First-principles data

At the EV93 level, Bi substituting for Te (BiTe) in Ba6S5Te in C2/m (1 out of 4) shows a net spin magnetisation per cell of 1.005 Bohr magnetons.

At the DFT-r2SCAN level, an isolated sheet of SnGeS2Se2 in P2_1/m (4-layer) shows a CBM depth below vacuum of 5.44 eV.

According to DFT-PBEsol, Ti2Ta2NbRu5 in P4/mmm has a compression modulus of 243 GPa.

At the DFT-PBEsol level, Sb substituting for Si (SbSi) in Ag4SiO4 in P4_2/n (1 out of 4) shows a substitutional energy of 5.43 eV.

According to DFT-r2SCAN, the (0 0 1) surface plane of RhGe in Pnma (12.9 Å thin film) has a work function Φ of 4.65 eV.

According to r2SCAN+SOC, the (1 1 0) surface plane of PtTi in P4/mmm (17.7 Å thin film) has a work function Φ of 4.31 eV.

According to PBEsol+U, the (10-10) surface plane of Mn2TiO6 in P-31m (4.1 Å thin film) (remark: not the ground state) has a net magnetic moment μ of 0.67 μB/atom.

According to DFT (LDA), the (1 0 0) surface plane of AlNiTi2 in I4/mmm (10.3 Å thin film) has a density of states N(E) averaged over approximately EF ± 0.2 eV of 1.107 states/eV per atom.